Calculated properties

## InGaZnO4 in a low-density amorphous state at 4.75 g/cm³, O atom (bonded to 1 In, 1 Ga and 1 Zn; to 2 In and 1 Ga without the defect; 1.79 Å from the defect) at an O vacancy (charge +2; the missing O was bonded to 1 In, 1 Ga and 1 Zn; nearest metals Zn at 1.9 Å, In at 2.2 Å, Ga at 2.5 Å, Ga at 3.2 Å and Ga at 3.3 Å)
r2SCAN meta-GGA results
remark: not checked against measurements; a learned potential made the glass; without the cell's charged background, about 0.2 eV higher per unit of positive charge; with the core hole its sign may differ
initial-state O 1s binding-energy shift (relative to its element's mean in the defect-free film): 0.52 eV
initial-state O 1s binding-energy shift (relative to the same atom without the defect): 0.95 eV